Calculated properties

r2SCAN with a full core hole run on non-crystalline In-Zn oxide of metal composition In:Zn = 5:1, O atom (neighbours In at 2.06 Å (which has 5 O), Zn at 2.10 Å (4 O), Zn at 2.15 Å (5 O), In at 2.29 Å (5 O); 2.8 Å from the defect) at an O vacancy (charge +2; the missing O was bonded to 2 In and 1 Zn; nearest metals Zn at 2.3 Å, In at 2.5 Å, In at 2.9 Å, Zn at 3.2 Å and In at 3.2 Å) (remark: such values missed their lab check; a learned potential made the glass) finished: O K-edge XAS onset shift vs. the same atom in the defect-free structure = -0.10 eV, defect-induced shift of the same atom's O K-edge absorption centroid = 0.01 eV
r2SCAN molecular dynamics run on bare anatase TiO2(101), recoil ejection of O from the surface, kick 25° from the outward normal at a random open azimuth to the O atom, which has 2 O-Ti bonds to the surface and is outermost, 1.16 nm² cell at 0 K, one trajectory after a recoil of 9.531 eV finished: normal component of the O kinetic energy after 6.16 fs = 5.55 eV, normal component of the O kinetic energy after 12.83 fs = 2.96 eV, normal component of the O kinetic energy after 23.12 fs = 1.69 eV, normal component of the O kinetic energy after 34.39 fs = 0.99 eV, normal component of the O kinetic energy after 51.13 fs = 0.58 eV
ωB97M-V/SMD//B3LYP-D4 run on the aqueous cleavage of the Ge-O bond of Ge(OH)3-OGe(OH)3 (a cluster model of GeO2) by OH⁻, 2 further explicit waters, etchant at 1 mol/L, associative path (remark: this method missed its lab check) finished: ΔGRC relative to isolated reactants (T = 25 °C) = -34.4 kJ mol⁻¹, activation free energy ΔG‡ from the isolated reactants to TS1 at 25 °C (H transfer with formation of the Ge-O bond) = -17.6 kJ mol⁻¹, ΔGIM relative to the sum of the isolated reactants (adduct intermediate, T = 25 °C) = -44.2 kJ mol⁻¹, ΔG‡(TS2) with respect to the separated reactants for Ge–O bond scission at 25 °C = -11.0 kJ mol⁻¹, free energy of the product complex with respect to the isolated reactants at 25 °C = -28.3 kJ mol⁻¹
r2SCAN+rVV10//rev-vdW-DF2 run on reaction Zr(CH3O)(MeCp)2(CH3)* + H* → Zr(MeCp)2(CH3)* + CH3OH* on Al-terminated D023-ZrAl3(110) (remark: this method puts whole depositions too far uphill) finished: reaction energy relative to isolated adsorbed species, without coadsorbate interactions = 0.79 eV
HSE06 on r2SCAN geometries run on magnesium difluoride (MgF2) [P42/mnm, tetragonal], rutile structure, uniaxial tensile stress along [110] (remark: the same calculation in r2SCAN missed its lab check; in r2SCAN an instability sets in before the peak) finished: estimated ideal tensile strength σ_ideal at the r2SCAN peak-stress strain = 13.5 GPa
r2SCAN ΔSCF on r2SCAN+rVV10 geometries run on hydroxylated SnO2(110) surface of rutile carrying 4.7 terminal plus 4.7 bridging OH per nm², O atom (in CHO2; bonded to C, and to Sn of the surface) of the adsorbed product of the step OH* + HCOOH → O2CH* + H2O, adsorbed at an areal density of 0.78/nm² (remark: not checked against measurements; the product may have lower forms) finished: O 1s BE shift (reference: O attached to C in HCOOH vapor) = -1.44 eV, O 1s CLS in the initial-state approximation, relative to O bonded to C in isolated HCOOH molecules = 0.66 eV, final-state contribution to the O 1s core-level shift relative to O bonded to C in gas-phase HCOOH = -2.10 eV
HSE06-D3(BJ)//r2SCAN+rVV10 run on clean rutile GeO2(110) surface, reaction Ge(hfac)3* + Hhfac(g) → Ge(hfac)4* + H* (on O) at a top Ge atom (originally bonded to 5 O), cell area 1.43 nm² (remark: not checked against measurements; a state may be metastable; crowded by its periodic images; sensitive to the slab's thickness) finished: reaction energy of the ligand's uptake = 0.00 eV
PBEsol ΔSCF on r2SCAN+rVV10 geometries run on germanium (100) surface in the 2×1 reconstruction with one hydrogen atom bonded to each dimer atom, N atom (in C8H24N4Ta; bonded to 2 C and Ta; N-C 1.45 Å, N-Ta 1.97 Å; one of 3 alike) of the adsorbed product of the step Ge-H* + Ta(NMe2)5 → Ge-Ta(NMe2)4* + HNMe2, adsorbed at an areal density of 0.78/nm² (remark: its lab check passed, but had no case like this; the product may have lower forms) finished: N 1s binding energy (referenced to the vacuum level of the adsorbate-free surface, calibrated to one measured line) = 403.42 eV
B3LYP-D4/C-PCM run on first intermediate in the aqueous cleavage of the Si-Si bond of SiF3-SiH3 (a cluster model of silicon) by HF2⁻ with NH4⁺, 3 further explicit waters, etchant at 1 mol/L, its parts already together, associative path; at this point: adduct finished: Si(central)–Si(leaving) bond length = 2.345 Å
r2SCAN+rVV10 run on adsorbate-free Co(0001), surface Co atom (bonded to H and 9 Co, and to B of the adsorbate; 0.1 Å above the adsorbate-free surface's top heavy atom; one of 2 alike) beside the adsorbed product of the step B2H6 → H* + B2H5* (B2H6 dissociates at its B-H bond), adsorbed at an areal density of 1.19/nm² (remark: the product may have lower forms) finished: bond distance R(Co–H) = 1.76 Å, smallest bond length d(Co–Co) = 2.43 Å, longest Co–Co bond length = 2.51 Å, surface–adsorbate Co–B bond length = 2.19 Å
RPBE run on Mg replacing Cu at the Σ5 [001](310) symmetrical tilt boundary of fcc Cu, 1 Mg/(0.20 nm² GB), tension ⊥ GB, T = 0 K, fixed lateral cell, 40-site bicrystal, min. width 3.6 Å, GB–GB distance 12 Å, ε vs. clean bicrystal length, tension > 0 finished: normal stress under 0% tensile strain = -1.7 GPa, normal stress under 3% tensile strain = 2.5 GPa, normal stress under 6% tensile strain = 5.7 GPa, normal stress under 9% tensile strain = 8.5 GPa, normal stress under 12% tensile strain = 10.7 GPa, normal stress under 15% tensile strain = 12.0 GPa
r²SCAN run on an extra In atom in amorphous Y2O3, charge +1, mean over cells (remark: a learned potential made the glass) finished: Bader charge of In at the highest-energy point of the migration path = 0.65 e, net spin moment at the transition state of migration = 0.0 Bohr magnetons, distance from In to its nearest atom at the transition state of migration = 2.08 Å, strain energy of the glass at the transition state of migration = 3.48 eV
r2SCAN+rVV10 run on short-circuited Ti(0001)/wurtzite Al0.86Sc0.14N(0001)/Ti(0001) capacitor, thickness: 8 cation planes, alloy ordering: zigzag chains of the minority cation, electrodes: hcp Ti strained to the film, domain state: single (remark: not checked against measurements) finished: average out-of-plane polar cation–anion displacement in the bulk = 0.56 Å
DD-r2SCAN run on polar orthorhombic hafnium dioxide [Pca21, orthorhombic], La_Hf, total magnetization (μB): 3 for q = +2, 2 for q = +1 (remark: the same atoms are lower as another defect; the spin is unsure; the host itself traps this carrier about as well) finished: transition level ε(2+/+) measured from the VBM = 0.77 eV, transition level ε(2+/+) measured down from the CBM = 6.11 eV
HISS run on gallium vacancy near the interface of Al2O3 with the (110) surface of In0.5Ga0.5As, In0.5Ga0.5As side of interface 1 (upper (110) face, against Al2O3), 5.0 Å deep, coordinated by 4 As (remark: one site in one model; includes a wider rearrangement of the stack; the defect moves or rebonds away from this site; not converged with the cell's size; the same calculation in HSE06 missed its lab check) finished: +1/-3 trap level above the In0.5Ga0.5As valence band edge = 0.56 eV
transition-state theory on RPBE with r2SCAN+rVV10's prefactor run on a single Zn adatom on bare NiAl(110) (remark: the same calculation in r2SCAN+rVV10 missed its lab check on barriers) finished: hopping rate per path in the easiest direction at 25 °C = 9.3e+08 s⁻¹, hopping rate per path in the easiest direction at 100 °C = 5.3e+09 s⁻¹, hopping rate per path in the easiest direction at 250 °C = 3.9e+10 s⁻¹, hopping rate per path in the easiest direction at 400 °C = 1.2e+11 s⁻¹
DFT-LDA run on La/P-codoped HfO2 in the antipolar Pbca phase, 3.12 cation% La and 3.12 cation% P, stress-free, Hf30LaPO64 SQS supercell, one configuration (remark: not checked against measurements) finished: shortest edge length of the pseudo-cubic unit cell = 4.966 Å, length of the middle pseudocubic axis = 5.039 Å, longest pseudocubic axis = 5.201 Å
r2SCAN+rVV10 run on amorphous SiO2 with 4.1 × 10¹⁴ OH groups/cm², reaction O-H* + O-GaCl2* → (O)2GaCl* + HCl (later ligand exchange; following O-H* + GaCl3 → O-GaCl2* + HCl; the grafted Ga is bonded to one O and one OH of the surface), simulation cell of area 1.45 nm² (remark: one patch of a glass that a learned potential made) finished: TS bond length of the new H-Cl bond = 1.30 Å, TS bond length of the scissile O-H bond = 2.30 Å, TS bond length of the scissile Ga-Cl bond = 2.42 Å, TS imaginary frequency (lower bound) = 450 cm-1
r²SCAN run on amorphous phase of In-Ga-Zn-O with 3:2:1 cation stoichiometry, O atom (bonded to 1 In and 2 Ga; 3.08 Å from the defect) at an O vacancy (charge +2; the missing O was bonded to 4 In; nearest metals In at 2.3 Å, In at 2.5 Å, In at 2.6 Å, In at 2.9 Å and In at 3.2 Å) (remark: not checked against measurements; a learned potential made the glass; without the cell's charged background, about 0.2 eV higher per unit of positive charge; with the core hole its sign may differ) finished: O 1s XPS binding energy shift (initial-state approximation) referenced to the mean of all O sites in the defect-free film = 0.41 eV, change in the atom's initial-state O 1s binding energy on introducing the defect = 0.38 eV
r2SCAN+rVV10 run on interstitial F at the coincidence interface of tetragonal MoSi2(110) with two sheets of graphene, most favourable site, one solute atom every 0.71 nm², surface cells coinciding 4:13, rotation angle 13.9°, graphene strained 2.1%/1.8% (remark: an idealized interface, with no sites tried inside the graphene) finished: closest F-Si separation at the solute atom = 1.70 Å, closest F-Mo separation at the solute atom = 2.27 Å, atoms-in-molecules (AIM) charge of the F solute atom = -0.91 e, Voronoi polyhedral volume of the F solute atom = 14.1 Å³
RPBE//r2SCAN+rVV10 run on clean GaN(0001)-2×2 with Ga adatoms, neutral Sb atom on N's site, 1.05 nm² cell (remark: r2SCAN+rVV10 missed its lab check; a structure isn't fully relaxed; includes a rearrangement of the surface; its electronic state is in doubt) finished: segregation energy, 6th atomic layer → 2nd atomic layer (negative = favourable) = -3.55 eV
r²SCAN run on WN [Pm-3m], Rh on N's site finished: Rh Bader charge = -0.44 e, atomic magnetic moment of rhodium = 0 Bohr magnetons, V_rel = 8.5 Å³, d_min(Rh-N) = 2.34 Å, d_min(Rh-W) = 2.51 Å
rev-vdW-DF2 run on the reaction cyclo[C(O)CCH2CHCCCH2CH2]* → cyclo[C(O)CCHCHCCCH2CH2]* + H* on Ir(100) (remark: this method missed its lab check) finished: Ea from the adsorbed reactant = 0.69 eV
binary-encounter-Bethe (BEB) theory on G0W0 levels//ωB97X-D3(BJ) run on gaseous CuCp(OH2), name: aqua(cyclopentadienyl)copper (remark: not checked against measurements) finished: peak value of the total electron ionisation cross-section Q_ion = 19.5 Å², energy of the electron-impact ionisation cross-section maximum = 84 eV